{"compound": "Ba4Ta2O9", "space_group": "P63/m", "system": "+2.4% biaxial strain in the (0001) plane, other dimensions held", "method": "PBEsol", "remark": "doubtful", "smallest first-neighbour distance of barium [Å]": 2.652}
{"compound": "HfZrMoSe6", "system": "sheet", "method": "HSE06", "remark": "doubtful: the k-mesh, or the interpolation on it, may be too coarse", "net magnetization [μ_B/atom]": 0.25}
{"compound": "Pd1 Se1 Te1", "space_group": "#156", "method": "PBE+D3(BJ)", "basal-plane ρλ [10⁻¹⁶ Ω m²]": 11.85, "ρλ along the c-axis [10⁻¹⁶ Ω m²]": 15.79}
{"compound": "Hf2 O6 Pb1 Sr1", "space_group": "#38", "method": "MACE-MPA-0 (machine-learned potential)", "average volume per atom [A^3/atom]": 14.3}
{"compound": "Ga4Al4P7Sb", "space_group": "Pm", "method": "PET-MAD-S 1.6 (machine-learned potential)", "remark": "without LO-TO splitting", "maximum zone-center phonon frequency (no LO-TO splitting) [cm⁻¹]": 449}
{"compound": "Ce2 O8 Si1 Sn1", "space_group": "#119", "system": "+1% biaxial strain in the (110) plane", "method": "SevenNet-0 (machine-learned potential)", "average volume per atom [A^3/atom]": 14.4}
{"compound": "Al1 As2 In2 P1", "space_group": "#8", "system": "at 8 GPa", "method": "GW (G0W0 from PBEsol)", "calculated band gap Eg [eV]": 1.76}
{"compound": "NbMo2", "space_group": "P-3m1", "method": "PBEsol+SOC", "remark": "doubtful: it includes the strain energy of another functional's geometry", "enthalpy of formation [eV atom⁻¹]": 0.30}